{"compound": "loss of NH2 from gas-phase MoF2(NH2)⁺ to form MoF2⁺", "method": "ωB97M-V//ωB97X-D3(BJ)", "remark": "not checked against measurements", "reaction energy for dissociation at 0 K [eV]": 4.00}
{"compound": "Zn adatom on a free-standing 1H-WS2 monolayer with two neighbouring V_S2 column vacancies, top and bottom S missing in each", "method": "RPBE on r²SCAN+rVV10 geometries", "remark": "not checked against measurements", "energy barrier for passing through the monolayer from the landing site [eV]": 2.28}
{"compound": "amorphous In-Ga-Zn oxide (In:Ga:Zn = 1:4:1)", "system": "O atom (bonded to 2 Ga and 1 Zn at 1.82 to 2.00 Å), defect-free, quenched sample 1", "method": "LAK on r²SCAN geometries", "remark": "such values missed their lab check; a learned potential made the glass", "¹⁷O quadrupole coupling constant (C_Q) [MHz]": 4.73}
{"compound": "isolated neutral H–Lu atom pair", "system": "lowest electronic state found, head-on collision, by centre-of-mass energy", "method": "scalar-relativistic MP2", "remark": "not checked against measurements", "turning-point distance for a collision energy of 1000 eV [Å]": 0.2205, "turning-point distance for a collision energy of 3000 eV [Å]": 0.1266}
{"compound": "free-standing ZrO2 slab (parent phase: polar orthorhombic Pca21, orientation: (111), cation layers: 5)", "system": "polar axis c, with 3 HCl taken up on each face per 46 Å² cell", "method": "LDA on r²SCAN+rVV10 geometries", "remark": "not checked against measurements", "polymorph energy of the bulk from which the slab was cut, measured from the monoclinic (P21/c) bulk [meV per cation]": 40.1}
{"compound": "bare Ru(0001) slab", "system": "reaction Hf(NMe2)4 → C8H23HfN4* + H* (by C-H scission; Hf(NMe2)4 = tetrakis(dimethylamido)hafnium) at a full inhibitor layer of trimethoxy(propyl)silane (bound by Si(nPr)(OMe)3 → SiC6H15O3* + ½ H2; 1.9 per nm²), less one molecule per cell,, 1.57 nm² cell, gas at 10 Pa", "method": "transition-state theory on optB88-vdW//r²SCAN+rVV10", "remark": "not checked against measurements; an unconfirmed saddle; with estimated vibrations", "activation energy for reaction out of the adsorbed state from the Arrhenius equation at 250 °C [eV]": 0.32, "decadic logarithm of the rate coefficient in s⁻¹ for reaction out of the adsorbed state at 250 °C": 10.0, "log10(k_rev/s⁻¹) at 250 °C": 5.5, "decadic logarithm of the reaction probability per incident molecule at 250 °C": 0.0}
{"compound": "an adlayer of CH on Si-terminated C54-TiSi2(111)", "system": "1.36 nm² cell", "method": "r²SCAN+rVV10//rev-vdW-DF2", "remark": "not checked against measurements; the surface itself rearranges; at best metastable in rev-vdW-DF2", "average formation energy per adsorbed species at 12.5 per square nanometre, relative to CH4 and H2 in the gas phase [eV]": 1.78}
{"compound": "bare Ru(0001) compared with β-Si3N4(0001) terminated by 6.0 OH and 6.0 NH groups per nm²", "system": "initial uptake of tricarbonyl(trimethylenemethane)ruthenium after the inhibitor butanal (100 Pa; a layer with a one-molecule gap in each cell wherever it stays), precursor at 10 Pa", "method": "transition-state theory on optB88-vdW//r²SCAN+rVV10 (no better than guessing on published processes)", "remark": "r2SCAN+rVV10 missed its lab check on sticking probabilities; first steps on ideal surfaces, not a film's selectivity; the slab has a lower form; this approach missed its lab check on selectivity; uptake on Ru(0001) is rough; uptake on hydroxylated Si3N4 may be too low", "log₁₀ of the uptake-rate ratio of Ru(0001) to hydroxylated Si3N4 at 150 °C": 8.7}
{"compound": "Al", "space_group": "Fm-3m", "system": "Ru on Al's site at the intrinsic stacking fault on (111), relative to its site in the bulk", "method": "RPBE on rescaled r²SCAN geometries (VASP)", "remark": "not checked against measurements; the reference site may not be converged", "E_site at d = 1.2 Å from the fault center (hexagonal layer) [eV]": 0.107, "site energy at 3.5 Å from the fault center (cubic stacking) [eV]": 0.137, "site energy at 5.8 Å from the fault center (cubic stacking) [eV]": -0.087}
{"compound": "amorphous SiO2 with 4.1 OH/nm²", "system": "reaction O-H* + HfCl4 → O-HfCl3* + HCl at a full inhibitor layer of methanesulfonic acid (bound by MeSO3H + OH* → CH3SO3* + H2O; 3.4 per nm²), less one molecule per cell,, 1.45 nm² cell", "method": "r²SCAN+rVV10", "remark": "one patch of a glass that a learned potential made; the slab has a lower form", "length of the reacting H–Cl bond in the transition-state structure [Å]": 1.37, "length of the reacting Hf–O bond in the transition-state structure [Å]": 2.11, "length of the reacting O–H bond in the transition-state structure [Å]": 1.54, "length of the reacting Hf–Cl bond in the transition-state structure [Å]": 2.71}
{"compound": "180° polarization domain wall on (11-20) in wurtzite-structure Al0.833Lu0.167N", "system": "the armchair inversion boundary, one random arrangement of 240 sites", "method": "r²SCAN+rVV10", "remark": "not checked against measurements", "domain wall formation energy per unit area [mJ/m²]": 267}
{"compound": "Au-alloyed Ir(111), with a top-layer Au fraction of 0.25", "method": "r²SCAN+rVV10", "remark": "the added element's arrangement is assumed", "E_vac − EF [eV]": 5.54}
{"compound": "C interstitial near the SiO2/4H-SiC(11-20) interface", "system": "4.7 Å into the amorphous SiO2 from interface 1, bonded to 2 O + 1 Si at charge +2, bonded to 1 O + 2 Si at charge -2", "method": "HISS", "remark": "one site in one model; includes a wider rearrangement of the stack; not converged with the cell's size; the same calculation in HSE06 missed its lab check", "effective Hubbard correlation energy U of the defect at charge -1 [eV]": 1.43}
{"compound": "monoclinic HfO2(010) sandwiched between W(110) electrodes with 5.6 additional O atoms/nm²", "system": "O atom (bonded to 2 Hf at 2.00 to 2.06 Å and 1 W at 2.01 Å; 1.9 Å into the monoclinic HfO2(010) from the electrode's outer plane) in a stack", "method": "r²SCAN ΔSCF", "remark": "atoms' shifts narrowly missed their lab check; one small model of the interface; the shift's zero is unsure by a few tenths of an eV", "O 1s binding energy shift relative to the average in monoclinic HfO2(010) at 3 to 5.5 Å from the metal [eV]": -0.65}
{"compound": "gaseous OBr2", "system": "name: oxygen dibromide", "method": "ωB97M-V//ωB97X-D3(BJ)", "IE_ad [eV]": 10.11}
{"compound": "monoclinic InGaZnO4", "space_group": "No. 10", "system": "cobalt atom occupying a gallium lattice site, Ga and Zn ordered in rows, charge +1, spin 3/2, about Cs symmetry, nucleus: In with 6 O at 2.15 to 2.31 Å, 3.68 Å from the atom with the most spin", "method": "PBEsol on HSE06 geometries", "remark": "the ground state is unsure", "indium-115 quadrupole coupling constant eQV_zz/h [MHz]": 213, "spin density integrated over the atom's Voronoi cell [electrons]": 0.000}
{"compound": "the reaction AlH(Cp)* → Al(Cp)* + H* on Al/Sc-terminated Al3Sc(111)", "method": "r²SCAN+rVV10//rev-vdW-DF2", "remark": "this method puts whole depositions too far uphill", "reaction energy for separately adsorbed reactants and products [eV]": -0.22}
{"compound": "[Cu(C4H4O6)(H2O)3] (solvent: water)", "system": "octahedral, doublet, ligand bound by 1 alcohol OH and 2 carboxyl O, protonated at alcohol O and coordinated alcohol O; ligand, in any protonation state: L-tartrate", "method": "ωB97M-V/SMD//B3LYP-D4 with no outer waters", "WBI_min(Cu–O_carboxyl)": 0.22, "largest Wiberg bond index between Cu and a carboxyl O of the ligand": 0.24, "Wiberg bond order from Cu to the ligand's alcohol OH": 0.05, "lowest Cu–O(H2O) WBI": 0.07, "maximum Cu–OH₂ Wiberg bond index": 0.16}
{"compound": "reaction Rh(Me-amd)(CO)2* → Rh(CO)2* + Me-amd* on Rh(111)", "system": "Me-amd: N,N'-dimethylacetamidinate", "method": "RPBE//rev-vdW-DF2", "remark": "this method puts whole depositions too far uphill", "reaction energy for separately adsorbed reactants and products [eV]": -0.31}
{"compound": "[MoO3(C2H3O2)(OH)]2− in water", "system": "distorted trigonal bipyramidal, singlet, ligand bound by 1 carboxyl O; ligand, in any protonation state: acetate", "method": "ωB97M-V/SMD//B3LYP-D4 with no outer waters", "highest occupied MO energy [eV]": -9.568, "orbital energy of the possibly diffuse LUMO [eV]": 0.992, "continuum solvation energy [kJ/mol]": -814.2, "magnitude of the dipole moment with the center of mass as origin [D]": 2.26}
{"compound": "Gd_Al at the 180° (10-10) domain wall in wurtzite AlN", "system": "the zigzag inversion boundary IDB*, charge 0, one defect per 93 Å² of wall", "method": "r²SCAN+rVV10", "remark": "not checked against measurements", "energy of attraction between the defect and the domain wall (negative if they repel) [eV]": 0.036, "absolute difference in defect energy between the two domains [eV]": 0.000}
{"compound": "In-Ga-Zn oxide (amorphous, 2:1:1 metal atomic ratio)", "system": "In atom (neighbours O at 2.10, 2.12, 2.15, 2.30 and 2.44 Å; nearest metal Ga at 3.16 Å; 4.57 Å from the defect) at an O vacancy (charge +1; the missing O was bonded to 1 In, 1 Ga and 1 Zn; nearest metals Ga at 1.7 Å, In at 1.9 Å, Zn at 2.0 Å, Ga at 3.2 Å and Zn at 3.5 Å)", "method": "LAK on r²SCAN geometries", "remark": "not checked against measurements; a learned potential made the glass; the isotropic part lacks core polarization; this form is never the stable one in HSE06", "¹¹⁵In isotropic hyperfine coupling constant [MHz]": 130, "A_min(¹¹⁵In) (hyperfine principal value of smallest magnitude) [MHz]": 123, "principal value of A(¹¹⁵In) with the second-largest magnitude [MHz]": 124, "principal value of A(¹¹⁵In) with the largest magnitude [MHz]": 143}
{"compound": "gas-phase reaction SiH3(NMe2) → SiH2 + HNMe2", "method": "transition-state theory on CCSD(T)//PBE0-D3(BJ)", "remark": "not checked against measurements", "log10 of the first-order rate coefficient at the high-pressure limit, in s⁻¹, at 200 °C": -17.4, "log10 of the first-order rate coefficient at the high-pressure limit, in s⁻¹, at 300 °C": -12.0, "log10 of the first-order rate coefficient at the high-pressure limit, in s⁻¹, at 400 °C": -8.2}
{"compound": "tetragonal (P42/nmc) ZrO2 with La on 6.25% of the cation sites and Nb on 6.25% of the cation sites", "system": "stress-free, one quasi-random Zr28La2Nb2O64 cell", "method": "r²SCAN+rVV10", "remark": "not checked against measurements", "shortest lattice parameter of the pseudocubic cell [Å]": 5.110, "intermediate axis length of the pseudocubic unit cell [Å]": 5.131, "longest edge of the pseudocubic cell [Å]": 5.225}
{"compound": "diamond cubic Si", "system": "defect pair of a fluorine interstitial defect and a substitutional arsenic dopant, charge +1, spin 1/2, about Cs symmetry, nucleus: Si with 3 Si at 2.34 to 2.35 Å and 1 As at 2.39 Å, 3.44 Å from the atom with the most spin", "method": "HSE", "remark": "this charge is never the stable one; probably depends on the cell's size; the isotropic part lacks core polarization", "Fermi-contact hyperfine coupling a for silicon-29 [MHz]": -22.4, "b(²⁹Si) (A∥ = a + 2b) [MHz]": 0.26}
{"compound": "bare Cu(111)", "system": "reaction HCOOH → CHO2* + H* (by C-H scission), 0.88 nm² cell, gas at 10 Pa", "method": "transition-state theory on rev-vdW-DF2//r²SCAN+rVV10", "remark": "this method missed its lab check on sticking probabilities; assumes that the H is carried off; with estimated vibrations", "common logarithm of the net per-site reaction rate in s⁻¹ at 150 °C, competition from other reactions ignored": -6.8, "common logarithm of the net per-site reaction rate in s⁻¹ at 250 °C, competition from other reactions ignored": -5.3, "common logarithm of the net per-site reaction rate in s⁻¹ at 350 °C, competition from other reactions ignored": -4.2, "common logarithm of the net per-site reaction rate in s⁻¹ at 450 °C, competition from other reactions ignored": -3.4}
{"compound": "V_N near the h-BN/1L-MoS2 interface", "system": "1.8 Å into the h-BN from interface 1, total charge +2, reaction: H in the N vacancy → the vacancy + H on a nearby anion", "method": "HSE06+D3(BJ) + transition-state theory with a kT/h prefactor", "remark": "one path at one site in one model; more than one step, with one saddle converged; not checked against measurements", "log10 of the zero-point-energy-corrected forward reaction frequency in Hz (s⁻¹) at 125 °C": -3.6, "log10 of the zero-point-energy-corrected forward reaction frequency in Hz (s⁻¹) at 400 °C": 3.4, "log10(k_rev/s⁻¹) with zero-point energy correction at 125 °C": 5.9, "log10(k_rev/s⁻¹) with zero-point energy correction at 400 °C": 9.0}
{"compound": "rutile SnO2", "space_group": "P42/mnm", "system": "Si on Sn's site next to a vacancy of Sn, in the lowest form on its migration path", "method": "GGA-PBEsol", "remark": "a rival form or path lies close; not checked against measurements", "V_rel (q = -4, EF = VBM) [Å^3]": -4.0, "relaxation volume of the defect with charge -4, electron chemical potential at the CBM [Å^3]": -38.4}
{"compound": "amorphous Si3N4 with 4.3 NH2 and 4.3 NH per nm²", "system": "etch step (*N)3Si(NH2) + H2O(g) → (*N)3Si(OH) + NH3(g) (H2O replacing NH2), at the Si that starts bonded to N at 1.73, N at 1.73, N at 1.79 and N at 1.79 Å, whose 1.73 Å bond breaks, 1.16 nm² cell", "method": "r²SCAN+rVV10", "remark": "its edge-sharing tetrahedra may be unusually reactive; one patch of a glass that a learned potential made; one site of one small amorphous model; the surface is metastable, as it has a lower form", "length of the new silicon–oxygen bond in the reaction product [Å]": 1.65}
{"compound": "hexagonal MoP", "space_group": "No. 187", "system": "free-standing [0001] NW (diameter 1.56 nm), 42 atoms per repeat, as Mo21P21, 300 K, current along the wire, by projection on atomic spheres", "method": "r²SCAN", "remark": "magnetic here, unlike the bulk, perhaps spuriously; functionals differ widely on its moments; its moments gain little, and may vanish with more k-points; the k-mesh may miscount a channel", "relative contribution of under-coordinated atoms to the ballistic conductance [%]": 49.0}
{"compound": "wurtzite-structure GaN with 25% of its cation sites occupied by Sc", "system": "(0001) film at -1% biaxial strain, one quasi-random Ga36Sc12N48 cell", "method": "r²SCAN+rVV10", "mean net Bader charge of Ga [e]": 1.65, "mean net Bader charge of Sc [e]": 1.89, "mean net Bader charge of N [e]": -1.71}
{"compound": "alpha-Al2O3", "system": "defect pair of the oxygen vacancy and a silicon atom occupying an aluminum lattice site, charge 0, spin 1/2, about C1 symmetry, nucleus: O with 4 Al at 1.83 to 2.02 Å, 4.35 Å from the atom with the most spin", "method": "HSE", "remark": "this charge is never the stable one", "p-projected spin magnetization within the atom's PAW sphere [electrons]": 0.035}